Simulation summary

Crystal  Symmetry  Case  Theory  Work function [eV]
MoIrSi  Pnma  (111) surface  r2SCAN meta-GGA  4.5
CsCl-type AlY  -  (110) face  r2SCAN meta-GGA  3.4
hexagonal SnTi2  No. 194  (10-12) face  r2SCAN meta-GGA  4.1
tetragonal Cu4RbS3  No. 123  (101) face  r2SCAN meta-GGA  3.8